DFT-r2SCAN predicts that Ca4Pd2AgAu in R-3m has a reflectance at 450 nm of 47 %, a reflectance at 550 nm of 70 %, a reflectance at 633 nm of 74 % and a reflectance at 650 nm of 74 %.
DFT-r2SCAN predicts that tetragonal ReRh₂Pt₂ in I4/mmm, tetragonal has a reflectance at 450 nm of 70 %, a reflectance at 550 nm of 75 %, a reflectance at 633 nm of 74 % and a reflectance at 650 nm of 74 %.
DFT-r2SCAN gives triclinic AgAl₇ in P1̄, triclinic a reflectance at 450 nm of 85 %, a reflectance at 550 nm of 84 %, a reflectance at 633 nm of 82 % and a reflectance at 650 nm of 82 %.
r2SCAN+rVV10 gives orthorhombic Rh₃Au₂Bi₈ in Cmmm, orthorhombic a reflectance at 450 nm of 56 %, a reflectance at 550 nm of 58 %, a reflectance at 633 nm of 60 % and a reflectance at 650 nm of 61 %.
DFT-r2SCAN predicts that orthorhombic CoNi₃Si₂ in Ibam, orthorhombic has a reflectance at 450 nm of 51 %, a reflectance at 550 nm of 54 %, a reflectance at 633 nm of 56 % and a reflectance at 650 nm of 56 %.
DFT-r2SCAN predicts that orthorhombic Hf₄CuN₂ in Cmcm, orthorhombic has a reflectance at 450 nm of 46 %, a reflectance at 550 nm of 46 %, a reflectance at 633 nm of 47 % and a reflectance at 650 nm of 47 %.
DFT-r2SCAN gives monoclinic Hf₃Zn₂Al₄ in C2/m, monoclinic a reflectance at 450 nm of 47 %, a reflectance at 550 nm of 47 %, a reflectance at 633 nm of 49 % and a reflectance at 650 nm of 50 %.
DFT-r2SCAN predicts that trigonal Ni₂Cu in P3̄m1, trigonal has a reflectance at 450 nm of 61 %, a reflectance at 550 nm of 67 %, a reflectance at 633 nm of 69 % and a reflectance at 650 nm of 69 %.
DFT-r2SCAN gives tetragonal PdIn₄ in P4/mmm, tetragonal a reflectance at 450 nm of 77 %, a reflectance at 550 nm of 75 %, a reflectance at 633 nm of 78 % and a reflectance at 650 nm of 78 %.
DFT-r2SCAN predicts that SrPdP in P63/mmc has a reflectance at 450 nm of 43 %, a reflectance at 550 nm of 50 %, a reflectance at 633 nm of 51 % and a reflectance at 650 nm of 50 %.
DFT-r2SCAN gives cubic CaAg₂Sn in Fm3̄m, cubic a reflectance at 450 nm of 67 %, a reflectance at 550 nm of 73 %, a reflectance at 633 nm of 63 % and a reflectance at 650 nm of 61 %.
DFT-r2SCAN predicts that LaCuAuIn in F-43m has a reflectance at 450 nm of 35 %, a reflectance at 550 nm of 63 %, a reflectance at 633 nm of 68 % and a reflectance at 650 nm of 70 %.
DFT-r2SCAN predicts that PaPt2Al in P63/mmc has a reflectance at 450 nm of 38 %, a reflectance at 550 nm of 44 %, a reflectance at 633 nm of 49 % and a reflectance at 650 nm of 50 %.
DFT-r2SCAN gives tetragonal Y₂PdAl in P4/mmm, tetragonal a reflectance at 450 nm of 44 %, a reflectance at 550 nm of 52 %, a reflectance at 633 nm of 56 % and a reflectance at 650 nm of 57 %.
DFT-r2SCAN gives rhombohedral Ca₃Ni₆PdB₂ in R3̄m, rhombohedral a reflectance at 450 nm of 51 %, a reflectance at 550 nm of 52 %, a reflectance at 633 nm of 55 % and a reflectance at 650 nm of 57 %.
DFT-r2SCAN gives hexagonal YAl₂ (yttrium dialuminide) in P6₃/mmc, hexagonal a reflectance at 450 nm of 56 %, a reflectance at 550 nm of 56 %, a reflectance at 633 nm of 56 % and a reflectance at 650 nm of 55 %.
DFT-r2SCAN predicts that orthorhombic Pt₆Zn₅Al in Immm, orthorhombic has a reflectance at 450 nm of 49 %, a reflectance at 550 nm of 55 %, a reflectance at 633 nm of 58 % and a reflectance at 650 nm of 59 %.
DFT-r2SCAN predicts that monoclinic Mg₃Pd₂Zn₄ in C2/m, monoclinic has a reflectance at 450 nm of 60 %, a reflectance at 550 nm of 70 %, a reflectance at 633 nm of 73 % and a reflectance at 650 nm of 74 %.
DFT-r2SCAN gives orthorhombic Y₂ZrRu₃ in Cmmm, orthorhombic a reflectance at 450 nm of 38 %, a reflectance at 550 nm of 45 %, a reflectance at 633 nm of 51 % and a reflectance at 650 nm of 51 %.
DFT-r2SCAN predicts that LaPd2Au in R-3m has a reflectance at 450 nm of 46 %, a reflectance at 550 nm of 46 %, a reflectance at 633 nm of 47 % and a reflectance at 650 nm of 48 %.
r2SCAN+rVV10 predicts that rhombohedral Hf₂Zr₃P₂Te₄ in R3̄m, rhombohedral has a reflectance at 450 nm of 46 %, a reflectance at 550 nm of 45 %, a reflectance at 633 nm of 46 % and a reflectance at 650 nm of 47 %.
DFT-r2SCAN gives orthorhombic TbRuSi in Pnma, orthorhombic a reflectance at 450 nm of 46 %, a reflectance at 550 nm of 45 %, a reflectance at 633 nm of 50 % and a reflectance at 650 nm of 51 %.
DFT-r2SCAN predicts that monoclinic HfTa₃N₆ in P2₁/m, monoclinic has a reflectance at 450 nm of 38 %, a reflectance at 550 nm of 32 %, a reflectance at 633 nm of 29 % and a reflectance at 650 nm of 28 %.
DFT-r2SCAN gives cubic NbCrRuZn in F4̄3m, cubic a reflectance at 450 nm of 53 %, a reflectance at 550 nm of 50 %, a reflectance at 633 nm of 57 % and a reflectance at 650 nm of 58 %.